Calculated properties

PBE predicts that the (100) VNbO4 surface in Imm2, #44 (thickness t = 8.0 Å) has a mean distance to the nearest neighbour of 1.853 Å, a distance between the film's outermost nuclei of 6.387 Å and a shortest distance between two atoms of 1.785 Å.
r2SCAN predicts that the (11-20) surface of Cd4SSeTe2 in R3m (11.0 Å film) has a mean distance to the nearest neighbour of 2.650 Å, a distance between the film's outermost nuclei of 9.883 Å and a shortest distance between two atoms of 2.471 Å.
PBEsol predicts that the (110) CsCl-type ScRu surface (thickness t = 11.2 Å) has a mean distance to the nearest neighbour of 2.705 Å, a distance between the film's outermost nuclei of 8.887 Å and a shortest distance between two atoms of 2.693 Å.
PBE predicts that a film, in (001) orientation, of MgTe (thickness of about 12 Å, with substitution of the outermost Te by Se) has a mean distance to the nearest neighbour of 2.721 Å, a height between the outermost atoms of 8.915 Å and a distance from a replaced site to the nearest atom of the rest of the film of 2.650 Å.